According to PBE, HfCo2PtSi4 (hafnium cobalt platinum silicide) (Pm, #6) has a formation energy from the elements of -0.45 eV per atom. According to PBEsol, Pd5BiSn (R3m) (remark: doubtful: it includes the strain energy of another functional's geometry) has a formation energy from the elements of -0.20 eV per atom.